DFT results

At the DFT (r2SCAN) level, Hf3SiO8 in P-43m, No. 215 shows a static permittivity of 18.3.

At the DFT (r2SCAN) level, Mg3Zn4O7 in R3m shows a static permittivity of 7.4.

According to DFT-PBEsol, La2Al2SeS3 in Pm (remark: doubtful) has a static permittivity of 29.4.

At the DFT-PBEsol level, Mg4TaNbN6 in Cm, No. 8 (biaxially strained by +0.8% in the (100) plane) shows a static permittivity of 10.5.

In experiments on unstrained Y2O3 (cubic, Ia-3), the static permittivity is 15. At the DFT (r2SCAN) level, A-type Y2O3 in P-3m1, No. 164 (+3.6% shear deformation between [0001] and [11-20]) shows a static permittivity of 18.8.

At the DFT (r2SCAN) level, CuScS2 in I-42d, No. 122 (+3.38% shear deformation between [001] and [110]) shows a static permittivity of 10.4.

At the DFT-PBEsol level, SnTiO3 in P21/m shows a static permittivity of 27.1.

At the DFT-PBEsol level, ZnHfO3 in R-3 shows a static permittivity of 20.9.

At the DFT-PBEsol level, Sr3As2 in P-3m1 (remark: doubtful) shows a static permittivity of 17.7.

According to r2SCAN+D3(BJ), Sc2SbAsO6 in R3m, No. 160 has a static permittivity of 10.5.

According to DFT (r2SCAN), Ge2N2O in Cmc21, No. 36 (biaxially strained by +1.6% in the (001) plane) has a static permittivity of 7.2.

At the DFT-PBEsol level, In2Ga2AsP3 in C2, No. 5 (remark: doubtful) shows a static permittivity of 14.5.